When NiAgCu2 (space group P21/m) is calculated with LDA+SOC, the DOS within ~0.2 eV of EF is 0.523 states/eV per atom.
When tetragonal CaIr₂As₂ (space group I4/mmm, #139) is calculated with PBEsol, the DOS within ~0.2 eV of EF is 0.415 states/eV per atom, the elastic stiffness c11 is 196.6 GPa, the elastic stiffness c12 is 105.7 GPa, the elastic stiffness c13 is 69.88 GPa, the elastic stiffness c33 is 106.8 GPa and the elastic stiffness c44 is -35.69 GPa.
We ran PBE+D3(BJ) on rhombohedral ReSTe (space group R3m, #160) (at p = 2 GPa) and found that its DOS within ~0.2 eV of EF is 0.711 states/eV per atom and its average vF is 3.409 10⁵ m/s.
When WC-type tungsten mononitride ((0001) plane strained biaxially by +0.8%) is calculated with PBE, the DOS within ~0.2 eV of EF is 0.529 states/eV per atom, the average vF is 6.876 10⁵ m/s, the E(ε) − E(0) is 2.759 meV atom⁻¹ and the ⟨σ∥⟩ (tension positive) is 4.873 GPa.